Calculated properties

| formula | symmetry | theory | result |
|---|---|---|---|
| TcO(SO4) | Cmc2_1, #36 | DFT-r2SCAN | D_calc 3.69 g/cm^3; ΔE vs. competing phases -51 meV/atom; crystal binding energy relative to isolated atoms 4.79 eV atom⁻¹ |
| NaLa2FeO6 | P2_1/c, #14 | DFT-PBE | D_calc 5.84 g/cm^3; ΔE vs. competing phases -33 meV/atom; crystal binding energy relative to isolated atoms 5.74 eV atom⁻¹ |
| NbGaSi | P3_212, #153 | DFT-r2SCAN | D_calc 6.77 g/cm^3; ΔE vs. competing phases 136 meV/atom; crystal binding energy relative to isolated atoms 4.98 eV atom⁻¹; density of states at the Fermi energy 0.43 per eV per atom |
| LuAl3Se6 | P622, #177 | r2SCAN+rVV10 | D_calc 3.51 g/cm^3; ΔE vs. competing phases 52 meV/atom; crystal binding energy relative to isolated atoms 4.42 eV atom⁻¹ |